Within HISS, a silicon dangling bond with two O back-bonds and one Si back-bond near the SiO₂/Si(001) interface (model no. 2) (0.9 Å into the amorphous SiO2 from interface 1, total charge +1, reaction: Si-H → H in one of that atom's back bonds) (remark: one path at one site in one model; the bonds that change differ from those named; more than one step, with one saddle converged; the same calculation in HSE06 missed its lab check) is found to have a TS energy w.r.t. neutral passivated site + h⁺ at E_VBM(Si) of 2.36 eV.

Within r2SCAN, silicon dangling bond with two Si neighbors and one O neighbor, near the interface between Si(001) and HfSiO₄ (0.7 Å into the Si from interface 1, the upper (001) face of Si against HfSiO4, total charge +1, reaction: Si-H → bare Si + H in a nearby bond) (remark: one path at one site in one model; the same calculation in HSE06 missed its lab check) is found to have a TS energy w.r.t. neutral passivated site + h⁺ at E_VBM(Si) of 2.57 eV and a final-state energy relative to the neutral passivated site and a hole at the Si valence-band maximum of 1.77 eV.